DFT results

DFT (r2SCAN) predicts that Ta2Ni5 (space group Ibam, no. 72) has a mean Bader charge (Ta) of 1.36 e and a mean Bader charge (Ni) of -0.54 e.
DFT (r2SCAN) gives Sr2CoAsN (space group P4/mmm, no. 123) a colour CIELAB (L*) of 64, a colour CIELAB (a*) of -1, a colour CIELAB (b*) of -6 and a colour CIELAB (C*) of 7.
DFT (r2SCAN) predicts that Ba3Al2Ge4 (space group C2/m, no. 12) has a volume of 29.4 Å³/atom.
r2SCAN shifted to the HSE06 gap gives Sr3MoN4 (space group C2/c) a refractive index at 589 nm (nearly perpendicular to the bc plane) of 2.37, a refractive index at 589 nm (at 4° from c) of 2.38 and a refractive index at 589 nm (along b) of 2.42.
DFT (r2SCAN) gives Pd3Sn2Se2 (space group R-3m, no. 166) a states at the Fermi level of 0.51 per eV per atom.
DFT (r2SCAN) gives TiAlSi (space group Cmcm, no. 63) an interband ε2 (3 eV) of 17 and an interband ε2 (5 eV) of 18.
DFT (r2SCAN) predicts that Nb5Al2Sb (space group I4/mcm, no. 140) has an energy of formation of -0.36 eV/atom.
DFT (r2SCAN) predicts that HfZrNiSi2 (space group C2/m, no. 12) has a nearest neighbours (Ni–Si) of 2.26 Å, a nearest neighbours (Hf–Si) of 2.69 Å and a nearest neighbours (Zr–Si) of 2.77 Å.
r2SCAN+rVV10 shifted to the HSE06 gap gives Bi4SnSe7 (space group P-3m1, no. 164) a refractive index at long wavelengths of 4.30, an electronic permittivity of 18.4, a refractive index at 589 nm of 5.63, a birefringence at long wavelengths of 0.180, a birefringence at 589 nm of 0.940 and an onset of direct absorption at 1 per μm of 1.13 eV.
r2SCAN+rVV10 predicts that 2H-NbTe2 has a states at the Fermi level of 0.47 per eV per atom.
DFT (r2SCAN) gives ZnGa3 (space group Cmmm, no. 65) an elastic constant (C11) of 73.0 GPa, an elastic constant (C12) of 58.1 GPa, an elastic constant (C13) of 62.4 GPa, an elastic constant (C22) of 71.4 GPa, an elastic constant (C23) of 57.2 GPa and an elastic constant (C33) of 76.0 GPa.
r2SCAN+U predicts that TiVO4 (space group I4_1md, no. 109) has an elastic constant (C11) of 504 GPa, an elastic constant (C12) of 65.9 GPa, an elastic constant (C13) of 185 GPa, an elastic constant (C33) of 426 GPa, an elastic constant (C44) of 127 GPa and an elastic constant (C66) of 56.7 GPa.
r2SCAN+rVV10 predicts that Rb3La3NpSe8 (space group R-3m) has a sizes of spin moments (with spin-orbit coupling, Np) of 2.90 μB.
r2SCAN+U+rVV10 predicts that Tl2V3Br8 (space group C2/m) has an energy of formation of -1.08 eV/atom.
r2SCAN+U predicts that CoFe3(PO4)4 (space group Pm, no. 6) has a shear modulus of 53.4 GPa, a Young's modulus of 124 GPa, a Poisson ratio of 0.16, a density of 3.68 g/cm³, a hydrostatic bulk modulus of 59.9 GPa and a universal anisotropy index of 0.27.
r2SCAN+rVV10 predicts that NaAgTe2Se4 (space group I-42m) has a volume of 27.6 Å³/atom.
DFT (r2SCAN) gives CaMgPb (space group Pnma, no. 62) an energy of formation of -0.58 eV/atom.
DFT (r2SCAN) gives AgBOF2 (space group P2_1/c, no. 14) a mean Bader charge (Ag) of 0.80 e, a mean Bader charge (B) of 2.47 e, a mean Bader charge (O) of -1.57 e and a mean Bader charge (F) of -0.85 e.
r2SCAN+rVV10 gives C10H8ClMnN3O2 (space group P-1) a quadrupole coupling size (Cl) of 9.77 MHz and a highest NQR line (Cl) of 4.93 MHz.
DFT (r2SCAN) gives Pt12Si5 (space group P4/n) an electrons per atom (filled shells, Pt 5d) of 9.0, a band centre from the Fermi level (filled shells, Pt 5d) of -3.89 eV, an electrons per atom (filled shells, Si 3p) of 2.8 and a band centre from the Fermi level (filled shells, Si 3p) of -5.49 eV.
DFT (r2SCAN) predicts that NiPd5Zn6 (space group Cmmm, no. 65) has an energy of formation of -0.52 eV/atom.
DFT (r2SCAN) predicts that C15H19BBr2Fe (space group P-1) has a r2SCAN gap without the coupling of 2.30 eV.
r2SCAN+rVV10 shifted to the HSE06 gap gives C12H12N6O2 (space group P21/c) an onset of direct absorption at 1 per μm of 3.90 eV, a theoretical onset above band gap of 0.00 eV, an onset of direct absorption at 10 per μm of 3.94 eV, a direct absorption at 589 nm of 0.00 per μm and an efficiency of an ideal solar cell 0.5 μm thick by direct absorption of 0.1 %.
r2SCAN+rVV10 gives BaCa2As2 (space group P-3m1) a gap slope with pressure of -17.7 meV/GPa, a theoretical gap slope with log volume of 0.70 eV, a theoretical least direct gap slope with log volume of 0.87 eV and a hydrostatic bulk modulus of 39.6 GPa.